Formula, System, Theory, Result
clean Cu(111), "reaction RuCp2 → C10H9Ru* + H* (by C-H scission; RuCp2 = bis(cyclopentadienyl)ruthenium), 0.88 nm² periodic slab model", r2SCAN+rVV10, dTS(C–H) of the bond cleaved in the reaction 1.71 Å; lower bound on the magnitude of the imaginary vibrational frequency at the transition state 388 1/cm; ZPE(TS) − ZPE(separated reactants) -0.17 eV
"TiN (100), bare", "reaction EtOH → C2H5O* + H* (by C-H scission, on the surface's metal atoms; EtOH = ethanol), 1.16 nm² periodic slab model", r2SCAN+rVV10, dTS(C–H) of the bond cleaved in the reaction 1.65 Å; lower bound on the magnitude of the imaginary vibrational frequency at the transition state 968 1/cm
clean W(110), "reaction HCOOH → CHO2* + H* (by C-H scission), 1.13 nm² periodic slab model", r2SCAN+rVV10, dTS(C–H) of the bond cleaved in the reaction 1.41 Å; lower bound on the magnitude of the imaginary vibrational frequency at the transition state 538 1/cm; ZPE(TS) − ZPE(separated reactants) -0.14 eV
bare Ir(111), "reaction NMe2* → MeN=CH2* + H* (ligand's decomposition on a metal; following HNMe2 → NMe2* + H), 1.02 nm² cell", r2SCAN+rVV10, d(C–H) at the TS (bond cleaved) 1.39 Å; lower bound on the imaginary vibrational wavenumber of the transition state 643 1/cm